{"compound": "Fr2Zn2Se3", "space_group": "C2/m", "method": "r²SCAN+rVV10", "theoretical bandgap [eV]": 1.57}